Computed values

an isolated system of one neutral yttrium atom and one neutral antimony atom (lowest-energy state found, zero impact parameter, as a function of c.m. collision energy) was studied in scalar-relativistic MP2 (remark: not checked against measurements), where its closest-approach distance at 1 eV equals 2.106 Å, its closest-approach distance at 3 eV equals 2.021 Å, its closest-approach distance at 10 eV equals 1.809 Å, its closest-approach distance at 100 eV equals 1.229 Å, its closest-approach distance at 300 eV equals 0.950 Å and its closest-approach distance at 1000 eV equals 0.700 Å.
an isolated system of one neutral lithium atom and one neutral molybdenum atom (lowest-energy state found, zero impact parameter, as a function of c.m. collision energy) was studied in scalar-relativistic PBE0 (remark: not checked against measurements), where its closest-approach distance at 1 eV equals 1.892 Å, its closest-approach distance at 3 eV equals 1.641 Å, its closest-approach distance at 10 eV equals 1.247 Å, its closest-approach distance at 30 eV equals 0.979 Å, its closest-approach distance at 100 eV equals 0.712 Å and its closest-approach distance at 300 eV equals 0.501 Å.
Within scalar-relativistic ωB97M-V, an isolated pair of neutral Ne and Os atoms (lowest electronic state found, head-on collision, by centre-of-mass energy) (remark: not checked against measurements; lacks spin-orbit coupling, which matters here) is found to have a closest-approach distance at 1 eV of 2.141 Å, a closest-approach distance at 3 eV of 1.803 Å, a closest-approach distance at 10 eV of 1.479 Å, a closest-approach distance at 30 eV of 1.222 Å and a closest-approach distance at 100 eV of 0.955 Å.
an isolated pair of neutral Na and Re atoms (lowest electronic state found, head-on collision, by centre-of-mass energy) was studied in scalar-relativistic r2SCAN (remark: not checked against measurements), where its closest-approach distance at 300 eV equals 0.745 Å, its closest-approach distance at 1000 eV equals 0.530 Å and its closest-approach distance at 3000 eV equals 0.3641 Å.
Within scalar-relativistic PBE0, an isolated system of one neutral boron atom and one neutral vanadium atom (lowest-energy state found, zero impact parameter, as a function of c.m. collision energy) (remark: not checked against measurements) is found to have a closest-approach distance at 1 eV of 1.370 Å, a closest-approach distance at 3 eV of 1.270 Å, a closest-approach distance at 10 eV of 1.093 Å, a closest-approach distance at 30 eV of 0.903 Å, a closest-approach distance at 100 eV of 0.692 Å and a closest-approach distance at 300 eV of 0.4963 Å.
Within scalar-relativistic r2SCAN, an isolated system of one neutral cesium atom and one neutral lanthanum atom (lowest-energy state found, zero impact parameter, as a function of c.m. collision energy) (remark: not checked against measurements; r2SCAN's free La atom has a configuration that isn't the lowest in CCSD(T)) is found to have a closest-approach distance at 1 eV of 2.584 Å, a closest-approach distance at 3 eV of 2.360 Å, a closest-approach distance at 10 eV of 2.050 Å, a closest-approach distance at 30 eV of 1.729 Å and a closest-approach distance at 100 eV of 1.366 Å.
Within scalar-relativistic MP2, an isolated system of one neutral fluorine atom and one neutral bromine atom (lowest-energy state found, zero impact parameter, as a function of c.m. collision energy) (remark: not checked against measurements) is found to have a closest-approach distance at 1000 eV of 0.4297 Å and a closest-approach distance at 3000 eV of 0.2807 Å.
an isolated system of one neutral helium atom and one neutral yttrium atom (lowest-energy state found, zero impact parameter, as a function of c.m. collision energy) was studied in scalar-relativistic LDA (remark: not checked against measurements), where its closest-approach distance at 1000 eV equals 0.2523 Å and its closest-approach distance at 3000 eV equals 0.1429 Å.